Calculated properties

An O atom (bonded to 2 Ga and 1 Zn; 3.28 Å from the defect) at an O vacancy holding one H (charge +1; as H on metal; the missing O was bonded to 1 In, 1 Ga and 1 Zn; nearest metals Zn at 2.0 Å, Ga at 2.0 Å, In at 2.5 Å, Ga at 2.7 Å and Ga at 3.1 Å) in glassy InGaZnO₄ was studied in HSE06 on r2SCAN geometries (remark: such values missed their lab check; a learned potential made the glass), where its ¹⁷O C_Q equals 6.30 MHz.

Within r²SCAN, an O atom (bonded to 2 In and 2 Ga; 3.45 Å from the defect) at an O vacancy holding two H (charge +2; as one H on metal and a hydroxyl; the missing O was bonded to 1 In and 2 Ga; nearest metals Ga at 1.6 Å, In at 2.1 Å, Ga at 2.7 Å, Ga at 3.0 Å and In at 3.2 Å) in In-Ga-O in the amorphous phase (In:Ga at. ratio 1:1) (remark: such values missed their lab check; a learned potential made the glass) is found to have a ¹⁷O C_Q of 2.70 MHz and an asymmetry parameter η of the electric field gradient tensor of 0.70.

An O atom (bonded to 1 In and 2 Zn; 3.80 Å from the defect) at interstitial H (charge +1; as a hydroxyl; nearest metals Zn at 2.4 Å, Zn at 2.5 Å, Zn at 2.6 Å, Zn at 2.6 Å and Zn at 2.7 Å) in In-Zn-O in the amorphous phase (In:Zn at. ratio 1:5) was studied in LAK on r2SCAN geometries (remark: such values missed their lab check; a learned potential made the glass; includes a lasting rearrangement of the glass), where its ¹⁷O C_Q equals 3.28 MHz.

An O atom (bonded to 2 In and 2 Zn; 3.27 Å from the defect) at an O vacancy (charge +2; the missing O was bonded to 2 In, 1 Ga and 1 Zn; nearest metals Zn at 2.1 Å, In at 2.5 Å, In at 2.5 Å, Ga at 2.7 Å and In at 3.5 Å) in a-InGaZnO (In:Ga:Zn = 3:1:1) was studied in r²SCAN (remark: such values missed their lab check; a learned potential made the glass; includes a lasting rearrangement of the glass), where its ¹⁷O C_Q equals 1.30 MHz and its asymmetry parameter η of the electric field gradient tensor equals 0.11.

Within LAK on r2SCAN geometries, an O atom (bonded to 3 Ga; 2.90 Å from the defect) at an O vacancy holding one H (charge -1; as H on metal; the missing O was bonded to 3 Ga; nearest metals Ga at 1.9 Å, Ga at 1.9 Å, Ga at 2.3 Å, Zn at 3.2 Å and Ga at 3.3 Å) in amorphous Ga-Zn oxide (Ga:Zn = 2:1) (remark: such values missed their lab check; a learned potential made the glass; metals trap two of the electrons, and in HSE06 such forms are almost never as stable as charge +1) is found to have a ¹⁷O C_Q of 5.11 MHz.

Within LAK on r2SCAN geometries, an O atom (bonded to 4 In; 3.86 Å from the defect) at interstitial H (charge +1; as a hydroxyl; nearest metals In at 2.5 Å, In at 2.6 Å, In at 2.6 Å, In at 2.9 Å and In at 3.1 Å) in amorphous In-Ga-Zn oxide (In:Ga:Zn = 10:1:1) (remark: such values missed their lab check; a learned potential made the glass) is found to have a ¹⁷O C_Q of -2.77 MHz.

An O atom (bonded to 2 In and 2 Ga; 3.38 Å from the defect) at an O vacancy (charge 0; the missing O was bonded to 1 In, 1 Ga and 2 Zn; nearest metals In at 1.4 Å, Zn at 1.8 Å, Zn at 2.6 Å, Ga at 3.0 Å and Ga at 3.6 Å) in a-InGaZnO (In:Ga:Zn = 3:1:2) was studied in LAK on r2SCAN geometries (remark: such values missed their lab check; a learned potential made the glass), where its ¹⁷O C_Q equals -3.76 MHz.

An O atom (bonded to 1 In, 1 Ga and 2 Zn; 3.30 Å from the defect) at an O vacancy holding one H (charge -1; as H on metal; the missing O was bonded to 2 In, 1 Ga and 1 Zn; nearest metals In at 1.8 Å, In at 1.9 Å, In at 2.7 Å, In at 3.3 Å and Ga at 3.6 Å) in a-InGaZnO (In:Ga:Zn = 5:1:3) was studied in LAK on r2SCAN geometries (remark: such values missed their lab check; a learned potential made the glass; it may ionize in a larger cell; metals trap two of the electrons, and in HSE06 such forms are almost never as stable as charge +1), where its ¹⁷O C_Q equals 2.23 MHz.